{"formula": "wurtzite ZnO", "sg": "P63mc", "case": "Sn on Zn's site next to a vacancy of Zn, charge +2, spin 1, about Cs symmetry, nucleus: Zn with 4 O at 1.94 to 2.00 Å, 2.0 Å from the atom with the most spin, mean of 2 alike", "xc": "r²SCAN on HSE06 geometries", "CQ(⁶⁷Zn) [MHz]": 13.2, "spin-up minus spin-down electron count in the atom's Voronoi cell [electrons]": 0.013}
{"formula": "InGaZnO₄", "sg": "No. 10", "case": "substitutional Os impurity at the Ga site (Os_Ga), Ga and Zn ordered in rows, charge +2, spin 1/2, about Cs symmetry, nucleus: Zn with 4 O at 1.92 to 2.05 Å, 3.26 Å from the atom with the most spin, mean of 2 alike", "xc": "DD-PBE0 on HSE06 geometries", "CQ(⁶⁷Zn) [MHz]": 13.7, "spin-up minus spin-down electron count in the atom's Voronoi cell [electrons]": 0.004}
{"formula": "diamond cubic Si", "case": "interstitial Zn atom (Znᵢ), charge +1, spin 1/2, about Td symmetry, nucleus: Zn with 10 Si at 2.47 to 2.77 Å, part of the defect and with the most spin", "xc": "DD-PBE0 on HSE06 geometries", "remark": "probably depends on the cell's size", "CQ(⁶⁷Zn) [MHz]": 0.00, "spin-up minus spin-down electron count in the atom's Voronoi cell [electrons]": 0.178}
{"formula": "Si2N2O", "sg": "Cmc21", "case": "Zn on Si's site, charge 0, spin 1, about C1 symmetry, nucleus: Zn with 1 O at 1.82 Å and 3 N at 1.92 to 1.99 Å, part of the defect, 1.95 Å from the atom with the most spin", "xc": "r²SCAN on HSE06 geometries", "CQ(⁶⁷Zn) [MHz]": 20.5, "spin-up minus spin-down electron count in the atom's Voronoi cell [electrons]": 0.063}
{"formula": "β-Ga₂O₃", "case": "substitutional Zn impurity at the Ga site (Zn_Ga), charge 0, spin 1/2, on the Ga site with 4 O at a mean 1.84 Å, about Cs symmetry, nucleus: Zn with 4 O at 1.89 to 2.02 Å, part of the defect, 2.02 Å from the atom with the most spin", "xc": "r²SCAN on HSE06 geometries", "CQ(⁶⁷Zn) [MHz]": 26.2, "spin-up minus spin-down electron count in the atom's Voronoi cell [electrons]": 0.036}